Within r2SCAN meta-GGA, Cu2ZnSiSe3S [Cm] is found to have a total magnetic moment per atom of 0.0 Bohr magnetons per atom.